DFT results

In4 Li1 Ti1 (Pmmm, #47) (wavelength: 300, thickness: 10) was studied in r2SCAN, from the optical spectrum, where its free-carrier plasma energy equals 3.28 eV.

Within r2SCAN+rVV10, Mo3 O9 Rb1 (P6/mmm, #191) is found to have a formation energy from the elements of -2.18 eV atom⁻¹.